First-principles data

Rh(C2H4)2(acac) adsorbed on the (111) facet of rhodium precovered with 15.9 Zn per square nanometre (1.57 nm² cell, acac: acetylacetonate) was studied in optB88-vdW//rev-vdW-DF2 (remark: the same calculation in rev-vdW-DF2 missed its lab check on clean surfaces; it may split as it lands; it binds differently on the clean surface), where its shift in adsorption energy vs. the clean surface (positive if weaker) equals 1.46 eV.

Within optB88-vdW//rev-vdW-DF2, SiH3SiH2SiH2 on Si-terminated CoSi2(111) with 9.0 Cl atoms per nm² preadsorbed (1.12 nm² of surface per periodic cell) (remark: the same calculation in rev-vdW-DF2 missed its lab check on clean surfaces; the surface itself rearranges; the layer rearranges into a higher form than its reference, and a lower one may exist; a pose with a barely broken bond is lower; an adsorbed state may be short-lived; may include a further rebuilding of the surface; the clean surface was searched harder than the layer) is found to have a shift in adsorption energy vs. the clean surface (positive if weaker) of 1.36 eV.

Within rev-vdW-DF2, SiH3 on silicon-terminated tetragonal MoSi2(112) with a pre-existing (CH3)3CN coverage of 2.4 per nm² (1.65 nm² of surface per periodic cell) (remark: this method missed its lab check on clean surfaces; the clean surface's cell may differ in width) is found to have a shift in adsorption energy vs. the clean surface (positive if weaker) of 0.33 eV.

Within RPBE//rev-vdW-DF2, atomic N adsorbed on Ru(0001) precovered with 3.1 Me-amd per nm² (1.59 nm² cell, Me-amd: N,N'-dimethylacetamidinate) (remark: the same calculation in rev-vdW-DF2 missed its lab check on clean surfaces; the clean surface's cell may differ in width) is found to have a shift in adsorption energy vs. the clean surface (positive if weaker) of 0.21 eV.

Within optB88-vdW//rev-vdW-DF2, atomic N coadsorbed with 2.9 preadsorbed (CH3)3CN per nm² on Mo(110) (1.75 nm² of surface per periodic cell) (remark: the same calculation in rev-vdW-DF2 missed its lab check on clean surfaces; the clean surface's cell may differ in width) is found to have a shift in adsorption energy vs. the clean surface (positive if weaker) of -0.09 eV.